3C-SiC (space group F-43m), Br on C's site, charge +3; r2SCAN; distance between Br and its 4 nearest Si neighbours 2.33 Å; Br–Si bond-stretching force constant (4 nearest Si neighbours) 5.5 eV/Å²